{"formula": "monoclinic HfO2", "sg": "No. 14", "case": "In–N complex (In_Hf–N_O), charge -1, spin 1/2, on the O site with 3 Hf at a mean 2.08 Å, about C1 symmetry, nucleus: O with 4 Hf at 2.14 to 2.26 Å, 2.99 Å from the atom with the most spin", "xc": "HSE06", "remark": "this charge is never the stable one", "principal ¹⁷O hyperfine value (smallest in size) [MHz]": -2.57, "principal ¹⁷O hyperfine value (middle in size) [MHz]": -2.60, "principal ¹⁷O hyperfine value (largest in size) [MHz]": -9.30, "core-polarization part of the isotropic ¹⁷O hyperfine coupling [MHz]": 1.56}
{"formula": "m-ZrO2", "case": "Ti–O complex (Ti_Zr–O_i), charge +1, spin 1/2, about C1 symmetry, nucleus: O with 2 Zr at 2.06 to 2.08 Å and 1 Ti at 2.10 Å, 3.2 Å from the atom with the most spin", "xc": "HSE06", "principal ¹⁷O hyperfine value (smallest in size) [MHz]": -1.24, "principal ¹⁷O hyperfine value (middle in size) [MHz]": -1.53, "principal ¹⁷O hyperfine value (largest in size) [MHz]": -10.0, "core-polarization part of the isotropic ¹⁷O hyperfine coupling [MHz]": 2.27}
{"formula": "α-Al2O3", "sg": "No. 167", "case": "Mg–Zn complex (Mg_Al–Zn_Al), charge 0, spin 1, about C1 symmetry, nucleus: O with 2 Al at 1.84 to 1.94 Å, 1 Zn at 1.93 Å and 1 Mg at 2.06 Å, 2.92 Å from the atom with the most spin", "xc": "HSE06", "principal ¹⁷O hyperfine value (smallest in size) [MHz]": 14.3, "principal ¹⁷O hyperfine value (middle in size) [MHz]": 15.1, "principal ¹⁷O hyperfine value (largest in size) [MHz]": -70.9, "core-polarization part of the isotropic ¹⁷O hyperfine coupling [MHz]": 24.2}